First-principles data

At the HSE06 on r²SCAN+rVV10 geometries level, halite-structured GaN with a cation-site Mg occupancy of 6.25% and compensating nitrogen vacancies making up 2.08% of the N sublattice (cell and ions relaxed to zero stress, single Ga45Mg3N47 SQS cell) (remark: this method missed its lab check) shows a theoretical band gap (counting any defect levels) of 1.69 eV.